Calculated properties

When Cu3Au-type Ni3Pt (221) is calculated with DFT-r2SCAN, the work function Φ is 4.67 eV.
We ran DFT-r2SCAN on YTaN2 (014) in Pnma, No. 62 and found that its work function Φ is 3.48 eV.
When MgFeCo (301) in Imma, No. 74 is calculated with DFT-r2SCAN, the work function Φ is 3.83 eV.
We ran DFT-r2SCAN on LaRuGe2 (010) in P21/m, No. 11 and found that its work function Φ is 3.75 eV.